Within HSE06, Ca4Sb2S in I-42d is found to have a volume of 28.5 A^3/atom.
PtMoS4 in C2/m was studied in LDA, where its D(E) averaged from about 0.2 eV below to about 0.2 eV above E_F equals 0.520 states/eV per atom.
AsTe2 in C2/m was studied in r²SCAN+rVV10 (remark: doubtful: it includes the strain energy of another functional's geometry), where its ΔE_f equals 0.05 eV/atom.
Within PBEsol, In3Cu2Co2Sb3 in P3m1 is found to have a volume of 18.9 A^3/atom.